| formula | symmetry | system | functional | remark | result |
|---|---|---|---|---|---|
| RbBiInCl6 | #216 | - | r²SCAN | - | spin polarization of the current (negative for minority spin) 0.00 %; smallest principal value of the plasma frequency tensor 2.58 eV; highest Drude plasma frequency along any direction 2.58 eV; resistivity–MFP product 47.1 10⁻¹⁶ Ω m²; ρλ figure of merit along the optimum axis 47.1 10⁻¹⁶ Ω m²; product of bulk resistivity and mean free path along the least favourable axis 47.1 10⁻¹⁶ Ω m² |
| Cu8Co7AlO16 | #166 | - | r²SCAN+U with the gap of HSE06, with independent particles | - | imaginary part of the film's refractive index at 248 nm 1.74; real part of the film's complex refractive index at 248 nm 2.84 |
| ZnTlAlSiAs4 | #82 | wavelength: 630, thickness: 600, diameter: 10, bias: 0.5, gap: HSE06, bands: semilocal | AMSET (on r²SCAN's bands) | - | photodiode electron mobility μn 1769.8 cm2/V·s; mobility μp of holes in the photodiode material 118.0 cm2/V·s |
| Hf4CN3 | #186 | - | r²SCAN, for the best-conducting or the mean polarisation | above a zero of ε1 at 0.52 eV that is too damped to count | energy ħω_pl of the lowest plasma resonance (highest-conductivity or mean polarisation) 19.02 eV |
| Na2SrO | #129 | no spin | r²SCAN | - | density 2.36 g/cc; atomization energy per atom 3.13 eV/atom; electronic density of states at the Fermi level N(EF) 0.25 per eV per atom |
| Lu5TiPt6 | #38 | - | r²SCAN | - | net spin moment 0.00 μB per atom |
| In3AsSe6 | #2 | - | HSE | - | theoretical lowest direct bandgap 1.95 eV |
| delafossite CuFeO2 | #166 | - | r²SCAN+U, with HSE06's ε∞ | - | static εr 13.7 |
| KTlGa2Te3 | #10 | (021) facet | r²SCAN+rVV10 | - | specific surface energy 0.37 J/m² |
| FeAlF5 | #15 | temperature: 300 | Boltzmann equation in PET-OMat, on a structure that the potential relaxed and DFT didn't | - | mean phonon thermal conductivity κph at 300 K from the Peierls-Boltzmann equation with a learned interatomic potential 3.66 W/mK; phonon thermal conductivity in the direction of highest conductivity at 300 K from Boltzmann transport calculations with an ML potential 4.92 W/mK; smallest principal value of the MLIP-based BTE lattice thermal conductivity tensor at 300 K 2.42 W/mK; ratio of largest to smallest principal lattice thermal conductivity at 300 K from the phonon Boltzmann equation with a machine-learnt potential 2.04; κL,avg (300 K, isotopically pure, BTE, MLIP) 3.66 W/mK; average phonon linewidth-to-frequency ratio at 300 K from the Boltzmann transport equation with a machine-learned interatomic potential 4.78 % |
| V4O9 | #15 | - | r²SCAN+U | the magnetic order is undecided | net spin moment 0.15 μB per atom |
| K4ZnBi2 | #166 | - | HSE06+D3 | - | theoretical lowest direct bandgap 1.13 eV; density 3.65 g/cc; energy relative to competing phases 45 meV per atom |
| Ba4PdAs2 | #166 | (0001) facet | r²SCAN+rVV10 | - | work function φ 2.60 eV |
| Sb2O3 | #227 | - | HSE06 with spin-orbit coupling where it matters, over all directions | - | me* 0.62 m₀ |
| PdGe | Cmcm | - | r²SCAN | - | net spin moment 0.00 μB per atom |
| NaTeO3 | R3 | - | r²SCAN | - | ΔHf -1.32 eV/atom |